Benchmark for ThAl (Cmcm)

### Density
| source | value | notes |
|---|---|---|
| r²SCAN+rVV10 | 8.05 g/cm³ | calculated |
| DFT (PBE) | 8.05 g/cm³ | calculated |
| DFT (r2SCAN) | 7.96 g/cm³ | calculated |
| expt. | 8.111 g/cm³ | X-ray density |